Computed values

Q: What does r2SCAN meta-GGA give for RuW2O6 [P4_2/mnm]?
A: The K0 is 291 GPa.

Task: estimate the r2SCAN meta-GGA result for KNbO2 [P-6m2].
Answer: formation energy per atom -2.33 eV atom⁻¹

Q: What does r2SCAN meta-GGA give for the (1 1 0) facet of PdSn2 [I4_1/acd]?
A: The surface energy σ is 0.63 J m-2.

Q: What does r2SCAN meta-GGA give for NaLi11Cu5AgSn6 [P3m1]?
A: The K0 is 53 GPa.

Q: What does RPBE give for the (0 1 0) facet of Ni11OsP4 [P1]?
A: The energy of nitrogen adsorption with the revised Perdew–Burke–Ernzerhof (RPBE) functional is 0.27 eV, the energy of oxygen adsorption with the revised Perdew–Burke–Ernzerhof (RPBE) functional is 0.52 eV and the DFT-RPBE ΔΔE_ads(N − O) is -0.25 eV.

Q: What does r²SCAN+rVV10 give for the (10-12) facet of LiCdZnTe3 [P-3m1]?
A: The surface energy σ is 0.22 J m-2.

Q: What does r2SCAN meta-GGA give for the (0 1 0) facet of LiZn2AlO4 [Pmn2_1]?
A: The surface energy σ is 1.17 J m-2.

Task: estimate the r2SCAN meta-GGA result for PaVO5 [P2_1/c].
Answer: magnetization M 0.00 μB/atom

Task: estimate the RPBE result for the (110) surface of Mg9NiAg6 [Pm-3m].
Answer: energy of hydrogen adsorption with the revised Perdew–Burke–Ernzerhof (RPBE) functional -0.37 eV

Task: estimate the r²SCAN+rVV10 result for the (1 1 0) facet of GeAs2O7 [P-1].
Answer: semi-local DFT ionization potential (IP) 9.85 eV and χ (semilocal DFT) 6.31 eV

Q: What does r2SCAN meta-GGA give for Mg5O4Te [Cmcm]?
A: The K0 is 40 GPa.

Task: estimate the HSE06, as a correction to r²SCAN+rVV10 result for the (1 0 0) facet of inverse perovskite Ba3SiO.
Answer: HSE06 ionization potential of the most stable surface 1.65 eV and HSE06 electron affinity 1.05 eV

Task: estimate the r²SCAN, with the LDA for the positron result for Cs2NaCeF6 [Fm-3m].
Answer: positron bulk lifetime τb 192 ps

Q: What does PBEsol, with faces that a learned potential relaxed and DFT didn't give for LiMgCu4 [F-43m] (face: (1 0 0))?
A: The E_form of a 5 nm particle from MLFF-relaxed slabs not re-relaxed in DFT is 0.048 eV atom⁻¹.

Task: estimate the r²SCAN+rVV10 result for the (1 0 0) facet of Na2S·5H2O [Cmcm].
Answer: surface energy σ 0.42 J m-2

Task: estimate the r2SCAN meta-GGA result for CaZr2N3 [P-3m1].
Answer: surface energy γ of the lowest-energy face in its most stable termination 1.27 J m-2 and WF of the most easily formed facet in its most stable termination 1.92 eV

Q: What does r²SCAN+rVV10 give for BaMn(BO3)2 [R-3]?
A: The formation energy per atom is -2.66 eV atom⁻¹.

Q: What does r2SCAN meta-GGA give for the (20-21) surface of ScSn2 [P6222]?
A: The work function φ is 3.80 eV.

Task: estimate the r²SCAN+U result for YFeSb2O6 [P-31c].
Answer: calculated density 4.65 g/cm3 and E_hull (compound itself excluded from the hull) 126 meV atom⁻¹

Q: What does r2SCAN meta-GGA give for the (10-10) facet of Mg3ZrS4 [P6_3/mmc]?
A: The surface energy σ is 0.94 J m-2.

Task: estimate the r²SCAN+rVV10 result for As2S9 [P321].
Answer: formation energy per atom 0.02 eV atom⁻¹

Task: estimate the r2SCAN meta-GGA result for the point defect He_i in C14 HfAl2.
Answer: binding energy of an extra helium atom to the host lattice -3.68 eV, ΔV on adding one He atom 8.3 Å^3 and M_tot(host cell + one He atom) − M_tot(host cell) 0.00 Bohr magnetons

Q: What does r²SCAN+rVV10 give for the (1 0 0) facet of Ba2CaMoO6 [I4/m]?
A: The surface energy σ is 1.21 J m-2.

Q: What does r²SCAN+rVV10 give for Th2HfSe6 [P-31m] (element: Se)?
A: The E_f(V_Se) at the surface is 4.49 eV.